Calculated properties

crystal  space group  system  method  remark  defect formation energy [eV]
RuCuAl4  I4/mmm  neutral antisite Al on the Ru sublattice (AlRu), relative to the pure elements, supercell of 24 atoms  PBEsol  -  2.65
Zr4NbCN4  R-3m  neutral missing Zr atom (VZr) (next to 6 N), relative to the pure elements, supercell of 30 atoms  r2SCAN  -  2.74
TiTa2Mo5  I4/mmm  neutral missing Ta atom (VTa), relative to the pure elements, supercell of 32 atoms  r2SCAN  -  4.50
Rh5PtAl6  Cmmm  neutral missing Rh atom (VRh) (site 3 of 3), relative to the pure elements, supercell of 36 atoms  MACE-MPA-0 (machine-learned potential)  -  1.88
Mn3Pd4Zn  I4/mmm  neutral missing Mn atom (VMn) (next to 4 Mn and 8 Pd), relative to the pure elements, supercell of 32 atoms  PBEsol  -  1.60
CsCl-type YbPd  -  neutral missing Pd atom (VPd), Pd-rich environment, 32 atoms per supercell  PBEsol  -  1.49
In5Ga2P3As4  Cm  neutral missing As atom (VAs) (site 2 of 4), relative to the pure elements, supercell of 42 atoms  PBEsol  doubtful  2.04
2H-CrS2  P63/mmc  neutral Cr vacancy, 24-atom cell, Cr-rich  r²SCAN-L  doubtful: it includes the strain energy of another functional's geometry  4.91
PbGe2Br6  R-3m  neutral antisite Pb on the Ge sublattice (PbGe), relative to the pure elements, supercell of 36 atoms  HSE06  doubtful: it includes the strain energy of another functional's geometry  -1.14
La6OsI10  P-1  neutral missing La atom (VLa) (site 2 of 3), relative to the pure elements, supercell of 34 atoms  HSE06  -  2.61
CaAu10Cu2  P-1  neutral Cu-on-Au antisite (10-fold site), 26-atom cell, from the pure elements  r²SCAN+D4  -  -0.16
Al6NP4As  Pm  neutral Al vacancy (site 4 of 6), 48-atom cell, from the pure elements  LDA  doubtful: it includes the strain energy of another functional's geometry  4.55
V3Pd4  P6/mmm  neutral O interstitial (O_i), Pd-rich environment, 28 atoms per supercell  r2SCAN  -  -2.26
Y3WO7  C2221  neutral W vacancy, 44-atom cell, from the pure elements  PBEsol  -  5.55
Rb2PdF2Cl2  Cmmm  neutral Cl self-interstitial (Cl_i), relative to the pure elements, supercell of 28 atoms  PBEsol  -  0.34
InAlN2  Pmn2_1  neutral N self-interstitial (N_i), relative to the pure elements, supercell of 32 atoms  PBEsol  -  3.86